[GGA-PBEsol] Ga3PAs2 in I-4m2 (remark: without LO-TO splitting): highest Γ-point phonon frequency = 348 cm-1
[PET-OMAD-S (machine-learned potential)] MgCu4In in F-43m (remark: without LO-TO splitting): highest Γ-point phonon frequency = 302 cm-1
[rVV10] Sc2SiGeS6 in R3: formation energy = -1.27 eV/atom
[HSE] In2Ga2PAs3 in P3m1, uniaxial strain ∥ [0001]: +2.4%: computed minimum direct band gap = 0.395 eV
[HSE] YScIn2N4 in P4/mmm, +3.6% (001) biaxial strain: average volume per atom = 13.4 A^3/atom
[HSE] YHfRu2 in P4/mmm: average volume per atom = 18.0 A^3/atom
[SevenNet-0 (machine-learned potential)] MgLaLuSiO6 in R3: formation energy = -3.15 eV/atom
[r²SCAN] Au3SeF2 in Immm: lowest optical-branch frequency at the BZ center (negative for an imaginary mode) = -42.22 cm-1